First-principles data

1. amorphous indium zinc oxide with an atomic In:Zn ratio of 1:1, O atom (bonded to 2 In and 2 Zn; 2.48 Å from the defect) at interstitial H (charge -1; as a hydroxyl; nearest metals Zn at 2.4 Å, Zn at 2.5 Å, In at 2.5 Å, In at 2.6 Å and In at 2.7 Å): r2SCAN meta-GGA (remark: not checked against measurements; a learned potential made the glass; it may ionize in a larger cell; metals trap two of the electrons, and in HSE06 such forms are almost never as stable as charge +1; includes a lasting rearrangement of the glass; without the cell's charged background, about 0.2 eV higher per unit of positive charge; with the core hole its sign may differ) initial-state chemical shift of the O 1s binding energy from its mean in the defect-free film -0.40 eV, O 1s binding energy shift in the initial-state approximation, relative to the same atom without the defect -0.34 eV
2. wurtzite GaN with Sc on 16.7% of the cation sites, with the dopants confined to every second basal plane, stress-free, Ga40Sc8N48 cell: DFT-LDA (remark: the same calculation in r2SCAN+rVV10 missed its lab check) high-frequency dielectric constant perpendicular to the c axis 5.96, ε_∞,∥ 6.07
3. CHCHCH(ads) → CHCHC(ads) + H(ads) on Al-terminated RuAl(100): r²SCAN+rVV10//rev-vdW-DF2 (remark: not checked against measurements) surface reaction energy ΔE, each adsorbate in its own cell 0.97 eV
4. BaTiO3 (space group P4mm), tetragonal perovskite structure, in shear on (001) along [010], other stresses relaxed: RPBE (remark: in r2SCAN the structure is unstable, or nearly so, even before it's strained; the crystal gave way at the first strain) true (Cauchy) shear stress when sheared by 0.35% -0.95 GPa
5. the gas-phase dissociation TiCl2(NH2) → TiCl(NH2) + Cl: ωB97M-V//ωB97X-D3(BJ) (remark: not checked against measurements) bond strength (BDE, 0 K) 4.78 eV
6. amorphous Ta2O5 with 4.7 OH per nm², carrying the product of MoCl5 → MoCl4* + Cl* (with one of the surface's O pulled off it and onto the Mo in the product's settled form), reaction MoOCl4* + H2 → MoHOCl3* + HCl, 1.27 nm² cell: optB88-vdW//r²SCAN+rVV10 (remark: not checked against measurements; one patch of a glass that a learned potential made; the precursor's own reaction is doubtful; the reference surface relaxed to a lower form; the slab has a lower form) activation energy E_a referenced to the adsorbed state 1.26 eV, TS energy relative to separated reactants 1.13 eV, ΔE_rxn (separated reactants → adsorbed products) 0.85 eV, reaction energy including product desorption, relative to the separated reactants 1.30 eV, desorption energy of the gaseous by-product 0.44 eV
7. gas-phase ion-pair formation e⁻ + RhCp(NCMe) → RhCp⁻ + MeCN⁺ + e⁻, NCMe: acetonitrile: B2GP-PLYP-D3(BJ)//ωB97X-D3(BJ) (remark: not checked against measurements) E_th (thermochemical, 0 K) 12.64 eV
8. [WO2Cl2(H2O)2] dissolved in water, distorted octahedral, singlet: B3LYP-D4/C-PCM with no outer waters shortest bond distance d(W–Cl) 2.371 Å, maximum W–Cl bond length 2.376 Å, bond length R(W–O_oxo) 1.720 Å, shortest bond distance between tungsten and an aqua ligand 2.300 Å, length of the longest tungsten–water bond 2.324 Å
9. bcc Mo(100) under a thin melt-quenched Ru layer, layer of 30 atoms per nm², mean of 2 samples, 159 Å² surface cell: r2SCAN meta-GGA (remark: not checked against measurements; a learned potential made the layer; the bare face reconstructs in this cell; so thin a layer can crystallize, which makes the result depend on the cell) share of surface-reflected electrons that conserve k∥ 0.42, proportion of electrons scattered into another band on reflection 0.44
10. initially bare monoclinic HfO2(-111), then modified (O replaced by 2 F: 5.3 per nm²), recoil ejection of HfF from the surface, kick along the outward normal to the group HfF as a whole, which has 3 Hf-O and 4 Hf-F bonds to the surface and whose Hf lies 1.86 Å below the highest atom, 1.31 nm² cell at 0 K, one trajectory after a recoil of 20.54 eV: r²SCAN molecular dynamics (remark: may be off, as the trajectory didn't conserve energy well) HfF center-of-mass kinetic energy along the surface normal at 13.13 fs 19.39 eV, HfF center-of-mass kinetic energy along the surface normal at 23.66 fs 17.32 eV, HfF center-of-mass kinetic energy along the surface normal at 37.04 fs 13.94 eV, HfF center-of-mass kinetic energy along the surface normal at 51.36 fs 10.20 eV, HfF center-of-mass kinetic energy along the surface normal at 68.49 fs 7.00 eV, HfF center-of-mass kinetic energy along the surface normal at 88.5 fs 5.06 eV
11. Cu (space group Fm-3m), one hydrogen atom captured by a single vacancy, H next to 5 Cu, including the vacancy's formation, H taken from H2 gas: PBEsol on rescaled r²SCAN geometries (remark: not checked against measurements) solution energy E_sol excluding zero-point energy 1.26 eV, E_sol incl. r2SCAN ZPE 1.27 eV
12. bare, unpassivated (110) NiAl, surface Al atom (bonded to 6 Ni and 3 Al, and to Cl and W of the adsorbate; 0.1 Å above the adsorbate-free surface's top heavy atom) beside reacted WCl6 (split into Cl4W (on Al and Ni) and 2 × Cl (on Al and Ni)), coverage 1.08 per nm²: r²SCAN+rVV10 (remark: other products may be lower) shortest Al-Ni bond distance 2.47 Å, d_max(Al–Ni) 2.60 Å, Al-Al bond length (min) 2.84 Å, longest Al–Al bond length 2.95 Å, distance from surface Al to the bonded Cl atom of the adsorbate 2.49 Å, distance from surface Al to the bonded W atom of the adsorbate 3.14 Å
13. breaking of the Si-O bond in a cluster model of SiO2, Si(OSiH3)F2-OSiH3, on reaction with HF in the aqueous phase, 1 further explicit water, etchant at 1 mol/L, associative path: PBE0-D3(BJ)/SMD//B3LYP-D4 (remark: this method missed its lab check; in ωB97M-V/SMD it lies below a neighboring minimum, so is no barrier from that side) ΔG‡(TS1) vs. separated reactants (Si–F formation + H transfer, 25 °C) 51.4 kJ/mol
14. the reaction CH3NH2* → CH3NH* + H* on Si-terminated TaSi2(10-12): harmonic transition-state theory on rev-vdW-DF2 (remark: this method missed its lab check on barriers) log10 of the rate constant of the forward reaction in s⁻¹ at 200 °C 5.0, log10 of the rate constant of the forward reaction in s⁻¹ at 300 °C 6.4, log10 of the rate constant of the forward reaction in s⁻¹ at 400 °C 7.4, log10 of the reverse rate constant in s⁻¹ at 300 °C, per site at unit coverages -0.8, log10 of the reaction probability per incident gas molecule at 300 °C -2.1
15. alpha-Al2O3 (space group R-3c), C migration by the vacancy mechanism, path: the lowest for long-range travel, on O's site, paired with a vacancy of O, charge 0: HSE06 hybrid DFT (remark: a rival form or path lies close; not checked against measurements) pressure derivative of the migration barrier, dE_m/dP 3.9 Å3, strain derivative of the migration barrier for biaxial strain in the (001) plane (tensile positive) -393 meV/%, min. dE_m/dε over orientations (uniaxial stress ∥ [100], tensile ε > 0) -244 meV/%, upper limit over orientations of the slope of hopping barrier versus tensile strain, uniaxial loading along [100] -1 meV/%
16. gas-phase ion-pair formation e⁻ + [AlMe2(OiPr)]2 → AlMe2(OiPr)⁺ + AlMe2(OiPr)⁻ + e⁻: r²SCAN-D4//ωB97X-D3(BJ) (remark: not checked against measurements) E_th (thermochemical, 0 K) 11.15 eV